DFT results

[r2SCAN meta-GGA] RaPbSi (space group Pmn2_1): ρ = 6.91 g/cc, energy above the convex hull of competing phases = 40 meV atom⁻¹, E_coh per atom = 3.42 eV atom⁻¹
[r2SCAN+rVV10] VTcS4 (space group Pbcm): ρ = 4.44 g/cc, E_coh per atom = 4.94 eV atom⁻¹
[r2SCAN+rVV10] Ba2Y9P8 (space group R-3m): ρ = 4.31 g/cc, energy above the convex hull of competing phases = 30 meV atom⁻¹, E_coh per atom = 5.35 eV atom⁻¹, D(EF) = 0.31 per eV per atom
[r2SCAN+rVV10] Cs8AuTl6In5 (space group C2/c): ρ = 5.95 g/cc, energy above the convex hull of competing phases = 13 meV atom⁻¹, E_coh per atom = 2.14 eV atom⁻¹
[r2SCAN meta-GGA] Ba2MoO4 (space group I4/mmm): ρ = 6.57 g/cc, energy above the convex hull of competing phases = -9 meV atom⁻¹, E_coh per atom = 5.71 eV atom⁻¹, D(EF) = 0.19 per eV per atom
[r2SCAN meta-GGA] PtS (space group P4_2/m): ρ = 10.96 g/cc, energy above the convex hull of competing phases = 36 meV atom⁻¹, E_coh per atom = 4.83 eV atom⁻¹ [experiment: PtS (P42/mmc): density 10.04 g/cm³ (300 K), cohesive energy 921 kJ/mol (heats of formation)]
[r2SCAN meta-GGA] YZrIn (space group P63/mmc): ρ = 6.43 g/cc, energy above the convex hull of competing phases = 128 meV atom⁻¹, E_coh per atom = 4.40 eV atom⁻¹, D(EF) = 0.38 per eV per atom
[r2SCAN meta-GGA] Pt2B (space group P4_2/mnm): ρ = 16.60 g/cc, energy above the convex hull of competing phases = 76 meV atom⁻¹, E_coh per atom = 6.06 eV atom⁻¹, D(EF) = 0.30 per eV per atom
[r2SCAN meta-GGA] Hf2TaN3 (space group P6_3/mmc): ρ = 14.31 g/cc, energy above the convex hull of competing phases = 105 meV atom⁻¹, E_coh per atom = 7.47 eV atom⁻¹, D(EF) = 0.19 per eV per atom
[r2SCAN meta-GGA] Mg3B4O (space group P-3m1): ρ = 2.90 g/cc, energy above the convex hull of competing phases = 13 meV atom⁻¹, E_coh per atom = 4.96 eV atom⁻¹, D(EF) = 0.14 per eV per atom
[r2SCAN meta-GGA] MgZnS2 (space group I-42d): ρ = 3.03 g/cc, energy above the convex hull of competing phases = 27 meV atom⁻¹, E_coh per atom = 3.58 eV atom⁻¹
[r2SCAN+rVV10] AlTa4Se8 (space group F-43m): ρ = 8.19 g/cc, energy above the convex hull of competing phases = -17 meV atom⁻¹, E_coh per atom = 5.41 eV atom⁻¹, D(EF) = 0.53 per eV per atom
[r2SCAN meta-GGA] KFe2As2 (space group I4/mmm): ρ = 4.62 g/cc, energy above the convex hull of competing phases = -79 meV atom⁻¹, E_coh per atom = 3.58 eV atom⁻¹
[r2SCAN meta-GGA] ZnSnSb2 (space group R32): ρ = 4.49 g/cc, energy above the convex hull of competing phases = 187 meV atom⁻¹, E_coh per atom = 2.38 eV atom⁻¹, D(EF) = 0.03 per eV per atom [experiment: ZnSnSb2 (sphalerite, F-43m): density 5.67 g/cm³]
[r2SCAN+rVV10] K5Ge2Se5 (space group P-1): ρ = 3.29 g/cc, energy above the convex hull of competing phases = 65 meV atom⁻¹, E_coh per atom = 3.26 eV atom⁻¹
[r2SCAN+rVV10] AgMg2InTe4 (space group I-42m): ρ = 4.83 g/cc, energy above the convex hull of competing phases = 9 meV atom⁻¹, E_coh per atom = 3.09 eV atom⁻¹